Calculations on the As(N)–Mn(Ga) complex in wurtzite gallium mononitride (charge +2, spin 1, about C3v symmetry, nucleus: Ga with 4 N at 1.91 to 2.01 Å, 2.91 Å from the atom with the most spin, mean of 3 alike) with DD-PBE0 on HSE06 geometries (remark: the isotropic part lacks core polarization) yield an isotropic hyperfine parameter a(⁶⁹Ga) of 29.4 MHz and a dipolar hyperfine coupling T(⁶⁹Ga) (A∥ = A_iso + 2T) of 2.46 MHz.